{"formula": "C2H8IN", "sg": "C2/m, #12", "xc": "HSE06+BSE", "binding energy of the lowest direct exciton [eV]": 1.140, "energy of the lowest bright exciton [eV]": 4.477, "refractive index at 589 nm with excitons": 1.878}
{"formula": "niobium oxyphosphate (NbPO5)", "sg": "P4/nmm, #129", "xc": "HSE06+BSE", "binding energy of the lowest direct exciton [eV]": 1.458, "energy of the lowest bright exciton [eV]": 4.507, "refractive index at 589 nm with excitons": 1.983}
{"formula": "AgSbF4", "sg": "P4/mmm, #123", "xc": "HSE06+BSE", "binding energy of the lowest direct exciton [eV]": 0.929}
{"formula": "C6H5BrN2", "sg": "P-1", "case": "at 4 GPa", "xc": "HSE06+BSE", "binding energy of the lowest direct exciton [eV]": 0.721, "energy of the lowest bright exciton [eV]": 2.138}